Compound, Symmetry, System, Functional, Remark, Energy of formation [eV]
Ti3IrCo2, P4/mmm, "neutral Ti vacancy (13-fold site), 24-atom cell, from the pure elements", GGA-PBEsol, doubtful: a label or description may not fit the structure that was computed, 2.45
Sc₃BC₃, "P4/mmm, No. 123", "neutral boron vacancy (V(B)), 28-atom cell, from the pure elements", GGA-PBEsol, -, 1.86
In₃Ga₂Sb₅, "Cm, No. 8", "neutral oxygen interstitial (Oᵢ), 30-atom cell, from the pure elements", SOGGA, doubtful: it includes the strain energy of another functional's geometry, -1.59
La₂TaNbO₈, "C2, No. 5", "neutral argon interstitial (Arᵢ), 24-atom cell, from the pure elements", HSE06 hybrid DFT, -, 4.77
Sc6ZrS8, Fm-3m, "neutral S interstitial, 30-atom cell, from the pure elements", r2SCAN meta-GGA, -, 2.28
La2Ir3PdAl4, P-4m2, "neutral Pd-on-La antisite, 40-atom cell, from the pure elements", r2SCAN+SOC, doubtful: it includes the strain energy of another functional's geometry, 2.73
Pd₅Ag₂Bi, "C2/m, No. 12", "neutral silver vacancy (V(Ag)), 32-atom cell, from the pure elements", GGA-PBEsol, -, 1.49
GaAlAsSb, "P3m1, No. 156", "neutral gallium vacancy (V(Ga)), 36-atom cell, from the pure elements", GGA-PBEsol, -, 2.56
Ba₃Pt₇Sn₂, "C2/m, No. 12", "neutral barium vacancy (V(Ba)) (20-fold site), 36-atom cell, from the pure elements", GGA-PBEsol, -, 1.76
Zr₄GaAl, "P4/mcc, No. 124", "neutral aluminum vacancy (V(Al)), 24-atom cell, from the pure elements", r2SCAN meta-GGA, -, 2.45
In₅Ga₃As₈, "Pm, No. 6", "neutral indium vacancy (V(In)) (site 4 of 5), 32-atom cell, from the pure elements", WC, doubtful: it includes the strain energy of another functional's geometry, 3.09
Cs₂RuCl₂Br₄, "I4/mmm, No. 139", "neutral ruthenium vacancy (V(Ru)), 36-atom cell, from the pure elements", HSE06 hybrid DFT, doubtful: it includes the strain energy of another functional's geometry, 5.06
In₆AlAs₅Sb₂, "P1, No. 1", "neutral arsenic vacancy (V(As)) (site 5 of 5), 28-atom cell, from the pure elements", r2SCAN meta-GGA, -, 2.62
huntite-type LaFe₃B₄O₁₂, -, "neutral oxygen vacancy (V(O)) (site 2 of 3), 40-atom cell, from the pure elements", GGA-PBEsol, not the ground state, 3.62
Zr₃Ta₂Ti₃Si₈, "Pm, No. 6", "neutral zirconium vacancy (V(Zr)) (site 1 of 3), 32-atom cell, from the pure elements", HSE06 hybrid DFT, doubtful: it includes the strain energy of another functional's geometry, 3.51
ScNi₇, "P6̄m2, No. 187", "neutral nickel vacancy (V(Ni)) (site 2 of 3), 24-atom cell, Sc-rich", PET-OMat-S (machine-learned potential), -, 0.96
Cd3ZnSSe3, Pm, "neutral Se vacancy (site 3 of 3), 32-atom cell, from the pure elements", HSE06 hybrid DFT, doubtful: it includes the strain energy of another functional's geometry, 2.49
Pt5Ni6, P1, "neutral Pt-on-Ni antisite (site 5 of 6), 33-atom cell, Ni-rich", PET-OMat-S (machine-learned potential), -, 0.21
Ru₃RhPt₂, "P3m1, No. 156", "neutral platinum vacancy (V(Pt)) (next to 9 Pt and 3 Ru), 54-atom cell, from the pure elements", GGA-PBEsol, -, 1.17
In₄Al₃P₆As, "R3m, No. 160", "neutral antisite phosphorus on the indium sublattice (P(In)) (site 2 of 4), 42-atom cell, from the pure elements", PBEsol+D3(BJ), doubtful: it includes the strain energy of another functional's geometry, 2.22
Cu₂In, "Cmcm, No. 63", "neutral antisite copper on the indium sublattice (Cu(In)), 36-atom cell, Cu-rich", r2SCAN meta-GGA, -, 0.31
HfFe₂B₂, "I4/mmm, No. 139", "neutral oxygen interstitial (Oᵢ), 40-atom cell, from the pure elements", r2SCAN meta-GGA, doubtful: two programs disagree under PBEsol, 1.63
CdBiSb, "P1, No. 1", "neutral antisite bismuth on the cadmium sublattice (Bi(Cd)) (site 2 of 2), 36-atom cell, from the pure elements", HSE06 hybrid DFT, doubtful: it includes the strain energy of another functional's geometry, 0.18
In₇AlP₄As₄, "Pm, No. 6", "neutral antisite aluminum on the phosphorus sublattice (Al(P)) (site 3 of 4), 32-atom cell, from the pure elements", GGA-PBEsol, doubtful, 2.14
BaMg9Al3, P-1, "neutral Mg interstitial, 26-atom cell, from the pure elements", r2SCAN-L, doubtful: it includes the strain energy of another functional's geometry, 1.35
Hf₂PtS₄Se₂, "P3m1, No. 156", "neutral antisite selenium on the sulfur sublattice (Se(S)) (site 1 of 4), 36-atom cell, from the pure elements", HSE06+D3(BJ), doubtful: it includes the strain energy of another functional's geometry, 0.46
Mg₄Zn₄S₇Se, "Pm, No. 6", "neutral zinc vacancy (V(Zn)) (site 3 of 4), 32-atom cell, from the pure elements", MACE-MPA-0 (machine-learned potential), -, 3.77
Hf2Ta2C3, R3m, "neutral Hf interstitial, 28-atom cell, from the pure elements", r2SCAN+SOC, doubtful: it includes the strain energy of another functional's geometry, 8.62
Hf₂ZrNbN₄, "P4/mmm, No. 123", "neutral nitrogen vacancy (V(N)) (next to 2 Hf, 2 Nb and 2 Zr), 32-atom cell, from the pure elements", GGA-PBEsol, doubtful, 2.62
La₂RuPt₃P₄, "P4̄m2, No. 115", "neutral phosphorus self-interstitial (Pᵢ), 30-atom cell, from the pure elements", OFR2, doubtful: it includes the strain energy of another functional's geometry, 1.42
TaNbPd, "P4/nmm, No. 129", "neutral niobium vacancy (V(Nb)), 24-atom cell, from the pure elements", r2SCAN meta-GGA, -, 3.34
Zr₈Ge₂C₃N₃, "P3̄m1, No. 164", "neutral zirconium vacancy (V(Zr)) (next to 6 N), 48-atom cell, from the pure elements", HSE06 hybrid DFT, doubtful: it includes the strain energy of another functional's geometry, 3.44